First-principles data

At the HSE06 level, Al1 As2 B5 N4 (R3) shows a theoretical band gap of 2.74 eV.
According to rev-vdW-DF2, Bi1 Cu1 O2 (P21/m) has a hole mass (harmonic mean over directions) of 1.330 m_e, a shear modulus (Hill average) of 20.97 GPa, a Young's modulus (Hill average) of 55.26 GPa, a Poisson's ratio (Hill average) of 0.318 and a longitudinal speed of sound in a polycrystal of 3.185 km/s.